DFT results

## P-3m1 Ta2C(0001)/F-43m YPtSb(110)
r2SCAN+rVV10 with HSE06 band edges results
remark: this method failed a lab check: a barrier's change between two metals on one substrate
Ec − EF at the interface: 0.593 eV
EF − Ev at the interface: 0.0490 eV

## Im-3m Fe(110)/P4_2/nmc HfO2(100)
r2SCAN+rVV10 with HSE06 band edges results
remark: this method failed a lab check: a barrier's change between two metals on one substrate
Ec − EF at the interface: 1.55 eV
EF − Ev at the interface: 4.75 eV

## P63/mmc Re(10-10) on Pnma BaSi2O5(100)
r2SCAN+rVV10 with HSE06 band edges results
remark: this method failed a lab check: a barrier's change between two metals on one substrate
Ec − EF at the interface: 1.50 eV
EF − Ev at the interface: 5.18 eV

## Fd-3m LuIr2(110)/R-3m CaCN2(01-12)
r2SCAN+rVV10 with HSE06 band edges results
remark: this method failed a lab check: a barrier's change between two metals on one substrate
Ec − EF at the interface: 2.44 eV
EF − Ev at the interface: 2.41 eV

## CaGe on SiGe(001)
r2SCAN with HSE06 band edges results
Ec − EF at the interface: 0.708 eV
EF − Ev at the interface: 0.327 eV

## P6_3/mmc NbSe2(0001)/F-43m YNiSb(110)
r2SCAN+rVV10 with HSE06 band edges results
remark: this method failed a lab check: a barrier's change between two metals on one substrate
Ec − EF at the interface: 0.220 eV
EF − Ev at the interface: 0.181 eV

## rock salt-type LiCl(110)–Pt(111) interface
r2SCAN+rVV10 with HSE06 band edges results
Ec − EF at the interface: 4.63 eV

## P6_3/mmc PdTe(10-10)/P-4m2 AlGaAs2(100) [zincblende (110)], fit 3
r2SCAN+rVV10 with HSE06 band edges results
remark: this method failed a lab check: a barrier's change between two metals on one substrate
Ec − EF at the interface: 1.24 eV
EF − Ev at the interface: 0.508 eV

## Fm-3m Ag(110)/Pnma Sb2Se3(100)
r2SCAN+rVV10 with HSE06 band edges results
remark: this method failed a lab check: a barrier's change between two metals on one substrate
Ec − EF at the interface: 0.219 eV
EF − Ev at the interface: 1.12 eV

## Fd-3m MgCu2(100)/P4_2/nmc ZrO2(001)
r2SCAN+rVV10 with HSE06 band edges results
remark: this method failed a lab check: a barrier's change between two metals on one substrate
Ec − EF at the interface: 0.869 eV
EF − Ev at the interface: 4.82 eV

## P6_3/mmc Co(10-10)/Pnma LaBO3(100)
r2SCAN+rVV10 with HSE06 band edges results
remark: this method failed a lab check: a barrier's change between two metals on one substrate
Ec − EF at the interface: 3.09 eV
EF − Ev at the interface: 3.64 eV

## Pm-3m ScAl3(100)/F-43m GaSb(100)
r2SCAN+rVV10 with HSE06 band edges results
remark: this method failed a lab check: a barrier's change between two metals on one substrate
Ec − EF at the interface: 0.473 eV
EF − Ev at the interface: 0.141 eV